Relaxed structures from a DFT study of the reaction O-AlMe(OiPr)* + O3 → O-AlMe(OCMe2-OOOH)* (oxidant's insertion; following O-H* + AlMe2(OiPr) → O-AlMe(OiPr)* + CH4; the grafted Al is bonded to one O and one OH of the surface) on hydroxylated α-Al2O3(0001), with 15.3 bridging OH per nm²

They can include metastable forms and reference structures, such as a clean host or a free molecule. Learned potentials proposed many of the starting structures, and made any amorphous part.

A slab (Al50C4H30O88), relaxed in r2SCAN+rVV10 with the first 35 atoms held:
172
Lattice="12.5758 0 0 -6.2879 10.891 0 0 0 25" pbc="T T F"
Al 0.001 0 6
Al 8.085 1.556 6
Al 3.594 3.112 6
Al -0.897 4.668 6
Al 7.187 6.224 6
Al 2.696 7.78 6
Al -1.796 9.335 6
O 11.002 0.59 6.137
O 1.299 1.069 6.137
O 3.871 1.453 6.137
O 6.511 2.146 6.137
O 9.383 2.625 6.137
O -0.621 3.009 6.137
O 2.019 3.702 6.137
O 4.892 4.181 6.137
O 7.464 4.565 6.137
O -2.472 5.258 6.137
O 0.401 5.737 6.137
O 2.972 6.121 6.137
O 5.612 6.814 6.137
O -4.091 7.293 6.137
O -1.519 7.677 6.137
O 1.121 8.369 6.137
O 3.994 8.848 6.137
O 6.565 9.233 6.137
O -3.37 9.925 6.137
O -0.498 10.404 6.137
O 2.074 10.788 6.137
Al 5.39 1.038 7.002
Al 0.899 2.594 7.002
Al 8.984 4.149 7.002
Al 4.492 5.705 7.002
Al 0.001 7.261 7.002
Al -4.49 8.817 7.002
Al 3.594 10.373 7.002
Al 2.696 0.517 7.28
Al 10.779 2.076 7.282
Al 6.291 3.631 7.282
Al 1.794 5.186 7.28
Al -2.694 6.742 7.282
Al 5.391 8.298 7.28
Al 0.898 9.856 7.28
O 4.276 0.068 8.281
O 6.79 0.562 8.28
O 9.598 0.935 8.277
O -0.216 1.621 8.281
O 2.299 2.114 8.275
O 5.108 2.49 8.279
O 7.871 3.179 8.283
O 10.387 3.668 8.285
O 0.612 4.043 8.282
O 3.374 4.734 8.285
O 5.888 5.226 8.278
O 8.702 5.599 8.28
O -1.114 6.29 8.283
O 1.398 6.785 8.277
O 4.204 7.154 8.28
O 6.97 7.841 8.278
O -3.092 8.339 8.275
O -0.284 8.715 8.278
O 2.478 9.404 8.28
O 4.992 9.893 8.274
O -4.775 10.265 8.275
Al 3.597 3.106 9.146
Al 7.19 6.219 9.149
Al 2.691 7.783 9.144
Al -6.285 10.885 9.145
Al 8.089 1.56 9.154
Al -0.901 4.669 9.172
Al -1.798 9.336 9.151
Al 5.391 1.041 9.615
Al 0.893 2.58 9.602
Al 8.99 4.154 9.623
Al 4.487 5.709 9.609
Al -0.012 7.271 9.608
Al -4.489 8.811 9.611
Al 3.595 10.379 9.608
O 8.367 0.133 10.46
O 11.187 0.474 10.457
O 1.12 0.951 10.453
O 3.869 1.681 10.465
O 6.696 2.04 10.473
O 9.207 2.525 10.476
O -0.592 3.235 10.497
O 2.194 3.582 10.46
O 4.695 4.08 10.469
O 7.459 4.787 10.465
O -2.276 5.136 10.481
O 0.221 5.634 10.454
O 2.954 6.351 10.468
O 5.792 6.701 10.461
O 8.3 7.183 10.465
O -1.526 7.906 10.458
O 1.303 8.268 10.468
O 3.813 8.741 10.456
O 6.564 9.445 10.458
O -3.183 9.811 10.464
O -0.679 10.302 10.468
Al 1.776 5.168 11.315
Al 2.703 0.508 11.389
Al 10.793 2.072 11.407
Al 6.285 3.632 11.398
Al -2.693 6.727 11.402
Al 5.396 8.289 11.394
Al 0.911 9.879 11.38
Al 8.075 1.592 11.73
Al 3.566 3.143 11.716
Al 7.154 6.241 11.714
Al 2.706 7.829 11.711
Al -1.807 9.341 11.719
Al 6.266 10.879 11.705
Al -0.858 4.669 11.782
H 0.403 2.056 12.502
O -1.332 6.216 12.537
O 6.94 0.456 12.606
O 9.612 1.106 12.58
O -0.396 1.516 12.586
O 2.42 2.017 12.577
O 5.09 2.676 12.579
O 7.655 3.106 12.633
O -1.992 3.535 12.646
O 3.132 4.711 12.584
O 6.014 5.119 12.597
H 3.895 5.317 12.627
O 8.668 5.774 12.594
H 0.644 7.254 12.57
O 4.21 7.313 12.553
O 6.761 7.762 12.622
O -2.948 8.229 12.61
H 7.511 8.381 12.645
O -0.248 8.871 12.573
O 2.285 9.346 12.605
O 5.13 9.77 12.593
H 3.033 9.967 12.645
O -4.766 10.434 12.563
O -2.215 10.868 12.621
H 4.818 0.6 12.656
H 8.392 3.738 12.679
O 1.506 6.78 12.656
O 0.682 4.424 12.752
H 7.32 0.179 13.443
H 6.374 4.862 13.449
H 9.777 1.376 13.485
H 2.697 1.793 13.469
H 5.262 2.902 13.492
H -1.635 3.306 13.511
H 8.753 6.138 13.475
H -1.068 6.354 13.472
H 4.332 7.478 13.488
H -2.602 8.012 13.478
H -0.114 9.141 13.484
H 5.467 9.505 13.451
H -4.622 10.677 13.477
H 0.799 3.14 13.839
Al 1.376 5.537 14.052
O 0.855 2.738 14.761
H 3.877 5.795 14.822
O -0.118 6.257 14.819
H -2.662 5.419 14.905
C 2.89 5.909 15.278
O 0.781 3.895 15.523
H 2.808 6.947 15.626
O -0.692 4.181 15.683
C -2.262 5.849 15.825
C -0.754 5.619 15.863
H -2.448 6.925 15.854
H 2.9 5.288 16.179
H -2.757 5.386 16.678
H 0.92 5.799 17.212
C -0.149 6.006 17.206
H -0.288 7.076 17.365
H -0.625 5.456 18.017

A slab (Al50C4H30O88), relaxed in r2SCAN+rVV10 with the first 35 atoms held:
172
Lattice="12.5758 0 0 -6.2879 10.891 0 0 0 25" pbc="T T F"
Al 0.001 0 6
Al 8.085 1.556 6
Al 3.594 3.112 6
Al -0.897 4.668 6
Al 7.187 6.224 6
Al 2.696 7.78 6
Al -1.796 9.335 6
O 11.002 0.59 6.137
O 1.299 1.069 6.137
O 3.871 1.453 6.137
O 6.511 2.146 6.137
O 9.383 2.625 6.137
O -0.621 3.009 6.137
O 2.019 3.702 6.137
O 4.892 4.181 6.137
O 7.464 4.565 6.137
O -2.472 5.258 6.137
O 0.401 5.737 6.137
O 2.972 6.121 6.137
O 5.612 6.814 6.137
O -4.091 7.293 6.137
O -1.519 7.677 6.137
O 1.121 8.369 6.137
O 3.994 8.848 6.137
O 6.565 9.233 6.137
O -3.37 9.925 6.137
O -0.498 10.404 6.137
O 2.074 10.788 6.137
Al 5.39 1.038 7.002
Al 0.899 2.594 7.002
Al 8.984 4.149 7.002
Al 4.492 5.705 7.002
Al 0.001 7.261 7.002
Al -4.49 8.817 7.002
Al 3.594 10.373 7.002
Al 2.695 0.517 7.279
Al 10.78 2.075 7.281
Al 6.291 3.631 7.282
Al 1.795 5.187 7.278
Al -2.694 6.743 7.28
Al 5.391 8.298 7.283
Al 0.899 9.857 7.282
O 4.277 0.068 8.282
O 6.791 0.562 8.281
O 9.6 0.934 8.279
O -0.214 1.615 8.279
O 2.3 2.108 8.269
O 5.109 2.49 8.28
O 7.87 3.179 8.283
O 10.382 3.67 8.277
O 0.614 4.042 8.272
O 3.376 4.734 8.284
O 5.889 5.226 8.281
O 8.7 5.6 8.28
O -1.119 6.294 8.271
O 1.402 6.79 8.275
O 4.204 7.154 8.285
O 6.97 7.842 8.28
O -3.092 8.339 8.277
O -0.283 8.716 8.283
O 2.476 9.404 8.285
O 4.991 9.891 8.279
O -4.774 10.264 8.277
Al 3.597 3.1 9.142
Al -0.903 4.67 9.149
Al 8.091 1.56 9.156
Al 7.191 6.222 9.151
Al 2.692 7.786 9.155
Al -1.8 9.338 9.154
Al 6.292 10.881 9.153
Al 5.395 1.039 9.618
Al 0.888 2.571 9.599
Al 8.988 4.154 9.622
Al 4.491 5.708 9.609
Al -0.015 7.279 9.603
Al -4.488 8.814 9.615
Al 3.596 10.378 9.616
O 2.212 3.567 10.43
O 0.212 5.643 10.409
O 8.366 0.13 10.465
O 11.191 0.478 10.468
O 1.122 0.953 10.46
O 3.874 1.676 10.468
O 6.696 2.041 10.476
O 9.204 2.526 10.474
O -0.61 3.23 10.457
O 4.695 4.082 10.477
O 7.461 4.791 10.469
O -2.279 5.143 10.476
O 2.95 6.343 10.477
O 5.793 6.704 10.464
O 8.303 7.186 10.471
O -1.525 7.905 10.464
O 1.3 8.252 10.492
O 3.805 8.737 10.466
O 6.567 9.451 10.463
O -3.181 9.812 10.47
O -0.674 10.3 10.471
Al 1.758 5.141 11.245
Al 2.704 0.511 11.399
Al 10.795 2.078 11.407
Al 6.288 3.635 11.4
Al -2.686 6.727 11.409
Al 5.395 8.299 11.391
Al 0.914 9.872 11.391
Al 12.562 0.019 11.723
Al 8.075 1.592 11.731
Al 3.566 3.134 11.716
Al -0.859 4.66 11.737
Al 7.158 6.246 11.717
Al 2.687 7.802 11.743
Al -1.801 9.341 11.722
O -1.291 6.215 12.537
O 6.946 0.456 12.615
O 9.61 1.11 12.58
O -0.408 1.533 12.618
O 2.44 2.015 12.598
O 5.095 2.682 12.581
O 7.657 3.108 12.636
O -1.988 3.543 12.633
O 0.697 4.36 12.571
O 3.113 4.709 12.587
O 6.019 5.123 12.602
H 3.873 5.32 12.642
O 8.678 5.78 12.603
O 4.218 7.308 12.561
O 6.761 7.767 12.626
O -2.937 8.224 12.618
H 7.506 8.391 12.649
O -0.249 8.883 12.594
O 2.288 9.337 12.617
O 5.137 9.778 12.596
H 3.043 9.95 12.646
O -4.763 10.436 12.574
O -2.209 10.866 12.627
H 4.825 0.597 12.658
H 0.339 2.149 12.699
H 8.4 3.734 12.679
H 0.664 7.171 12.709
O 1.543 6.735 12.761
H 7.349 0.182 13.443
H 9.791 1.382 13.48
H 2.749 1.773 13.475
H 5.278 2.896 13.495
H -1.579 3.284 13.469
H 6.382 4.861 13.451
H 8.75 6.15 13.484
H -1.101 6.21 13.492
H 4.373 7.523 13.48
H -2.57 8.01 13.478
H -0.131 9.223 13.482
H 5.486 9.517 13.451
H -4.615 10.696 13.484
Al 1.456 5.226 13.938
H -2.571 4.933 14.672
O -0.05 5.758 14.855
O 0.703 3.219 15.006
H 3.514 6.209 15.022
H 3.629 4.498 15.269
C 2.917 5.332 15.301
O -0.614 3.546 15.417
C -2.229 5.187 15.676
C -0.716 5.007 15.767
H -2.461 6.231 15.897
O 1.492 2.796 16.146
H 2.034 3.596 16.274
H 2.65 5.512 16.349
H 9.827 4.558 16.399
C -0.229 5.216 17.195
H 0.848 5.103 17.27
H -0.478 6.235 17.496
H -0.709 4.514 17.877

A slab (Al50C4H30O88), relaxed in r2SCAN+rVV10 with the first 35 atoms held:
172
Lattice="12.5758 0 0 -6.2879 10.891 0 0 0 25" pbc="T T F"
Al 0.001 0 6
Al 8.085 1.556 6
Al 3.594 3.112 6
Al -0.897 4.668 6
Al 7.187 6.224 6
Al 2.696 7.78 6
Al -1.796 9.335 6
O 11.002 0.59 6.137
O 1.299 1.069 6.137
O 3.871 1.453 6.137
O 6.511 2.146 6.137
O 9.383 2.625 6.137
O -0.621 3.009 6.137
O 2.019 3.702 6.137
O 4.892 4.181 6.137
O 7.464 4.565 6.137
O -2.472 5.258 6.137
O 0.401 5.737 6.137
O 2.972 6.121 6.137
O 5.612 6.814 6.137
O -4.091 7.293 6.137
O -1.519 7.677 6.137
O 1.121 8.369 6.137
O 3.994 8.848 6.137
O 6.565 9.233 6.137
O -3.37 9.925 6.137
O -0.498 10.404 6.137
O 2.074 10.788 6.137
Al 5.39 1.038 7.002
Al 0.899 2.594 7.002
Al 8.984 4.149 7.002
Al 4.492 5.705 7.002
Al 0.001 7.261 7.002
Al -4.49 8.817 7.002
Al 3.594 10.373 7.002
Al 2.695 0.517 7.28
Al 10.779 2.075 7.281
Al 6.292 3.631 7.282
Al 1.795 5.187 7.277
Al -2.694 6.743 7.281
Al 5.392 8.298 7.282
Al 0.899 9.857 7.281
O 4.278 0.068 8.283
O 6.79 0.562 8.281
O 9.599 0.932 8.278
O -0.215 1.616 8.28
O 2.299 2.11 8.271
O 5.109 2.491 8.28
O 7.868 3.178 8.281
O 10.382 3.668 8.276
O 0.613 4.043 8.275
O 3.375 4.734 8.285
O 5.888 5.226 8.281
O 8.699 5.6 8.277
O -1.116 6.294 8.272
O 1.401 6.789 8.276
O 4.205 7.155 8.283
O 6.971 7.843 8.28
O -3.091 8.339 8.278
O -0.282 8.716 8.283
O 2.476 9.402 8.285
O 4.992 9.892 8.279
O -4.773 10.266 8.277
Al 3.597 3.101 9.142
Al 8.09 1.559 9.155
Al -0.907 4.67 9.151
Al 7.193 6.222 9.153
Al 2.693 7.785 9.15
Al -1.8 9.338 9.155
Al -6.283 10.881 9.154
Al 5.393 1.038 9.618
Al 0.885 2.572 9.6
Al 8.986 4.153 9.621
Al 4.494 5.709 9.607
Al -0.015 7.278 9.605
Al -4.486 8.814 9.616
Al 3.596 10.379 9.614
O 2.207 3.569 10.438
O 0.213 5.642 10.42
O 8.364 0.126 10.464
O 11.191 0.478 10.468
O 1.122 0.957 10.462
O 3.874 1.679 10.469
O 6.691 2.038 10.477
O 9.198 2.517 10.464
O -0.611 3.23 10.464
O 4.693 4.084 10.478
O 7.458 4.789 10.465
O -2.276 5.147 10.461
O 2.953 6.347 10.47
O 5.794 6.705 10.464
O 8.302 7.183 10.47
O -1.523 7.906 10.465
O 1.302 8.251 10.494
O 3.812 8.739 10.465
O 6.57 9.455 10.462
O -3.18 9.815 10.468
O -0.675 10.299 10.474
Al 1.757 5.146 11.239
Al 2.706 0.514 11.397
Al 10.785 2.075 11.407
Al 6.288 3.635 11.4
Al -2.688 6.725 11.408
Al 5.406 8.303 11.39
Al 0.913 9.868 11.389
Al -0.013 0.027 11.726
Al 8.07 1.589 11.731
Al 3.567 3.14 11.717
Al -0.871 4.654 11.743
Al 7.16 6.246 11.723
Al 2.706 7.811 11.731
Al -1.802 9.337 11.724
O -1.306 6.203 12.535
O 6.943 0.451 12.618
O 9.605 1.102 12.578
O -0.414 1.543 12.622
O 2.443 2.022 12.602
O 5.09 2.69 12.587
O 7.655 3.107 12.628
O -2.046 3.548 12.578
O 0.679 4.354 12.61
O 3.115 4.739 12.573
O 6.019 5.124 12.602
H 3.879 5.351 12.605
O 8.683 5.765 12.583
O 4.229 7.31 12.561
O 6.766 7.77 12.625
O -2.947 8.224 12.606
H 7.522 8.382 12.648
O -0.248 8.878 12.603
O 2.292 9.337 12.616
O 5.142 9.781 12.598
H 3.04 9.959 12.644
O -4.761 10.443 12.572
O -2.207 10.866 12.629
H 4.828 0.595 12.659
H 0.326 2.169 12.683
H 8.403 3.73 12.655
O 1.589 6.736 12.765
H 0.716 7.189 12.77
H 7.349 0.185 13.447
H 9.8 1.343 13.485
H 2.78 1.771 13.466
H 5.267 2.91 13.502
H -1.851 3.333 13.499
H 6.377 4.859 13.453
H 8.815 6.013 13.498
H -1.074 6.238 13.48
H 4.386 7.526 13.48
H -2.631 8.012 13.486
H -0.142 9.266 13.473
H 5.495 9.519 13.451
H -4.606 10.685 13.485
Al 1.515 5.224 13.911
H -0.549 3.983 14.785
O 0.016 5.855 14.776
H 3.246 3.699 15.038
O -1.096 3.39 15.34
H -2.39 6.676 15.348
H -1.303 8.093 15.323
C 2.653 4.555 15.376
H 3.38 5.306 15.71
C -1.594 7.199 15.881
C -0.389 6.274 16.023
O -1.776 4.406 16.125
H 2.094 4.24 16.261
H 1.088 7.786 16.316
O -0.779 5.121 16.839
C 0.708 6.917 16.856
H -1.973 7.504 16.856
H 1.523 6.217 17.02
H 0.32 7.245 17.82
